Calculated properties

DFT-r2SCAN predicts that Pr2Zr2O7 in Fd-3m has a mean linear thermal expansion at 300 K in the full quasi-harmonic approximation by r2SCAN of 12.3 10⁻⁶/K and a share of the positive part of the expansion at 300 K that modes with a negative Grüneisen parameter cancel, by r2SCAN of 0.00 %. r2SCAN+rVV10 gives Hf₃C₂O in C2/m a bulk modulus of 236 GPa. DFT-r2SCAN predicts that ErCu₄Be in R3m has an adsorption energy of H2O by r2SCAN of -0.97 eV, an adsorption energy of NH3 by r2SCAN of -1.04 eV and an adsorption energy of H2O less that of NH3 by r2SCAN of 0.069 eV. DFT-r2SCAN gives CoTh5Se4 in I4/m a formation energy of -1.46 eV per atom. DFT-r2SCAN gives Mn₂Al₁₃ in P1̄ a volume of 15.5 Å³ per atom. DFT-HSE06 gives AgMo₂SbO₈ in C2/m a calculated band gap of 2.36 eV. r2SCAN+rVV10 predicts that ordered AcTe₀.₅Se₀.₅ in R3̄m has a volume of 34.1 Å³ per atom. r2SCAN+rVV10 predicts that MgHfBr₆ in P3̄1c has a bulk modulus of 16 GPa. DFT-r2SCAN predicts that Cs₂MnAs₂ in Ibam has a volume of 36.7 Å³ per atom. DFT-r2SCAN predicts that GeCl in R-3m has a volume of 29.2 Å³ per atom. the study of doping limits (r2SCAN, against HSE06's band edges) predicts that Sc₂TeO₆ (scandium tellurate) in P4₂/mnm has a p-type doping limit above the valence-band top of 1.31 eV. HSE06, as a correction to r2SCAN+rVV10 gives the (010) surface of BaGe₇N₁₀ in Pc (remark: a learned potential puts a cut that couldn't be used 0.27 J/m² lower) an ionisation energy by HSE06 at the most stable face of 6.52 eV and an electron affinity by HSE06 of 2.65 eV.